Simulation summary

According to r²SCAN+rVV10, Pm-3m NdCd(110) on P63/mmc BN(0001) has a shortest distance across of 2.91 Å and an interface dipole of 1.52 eV.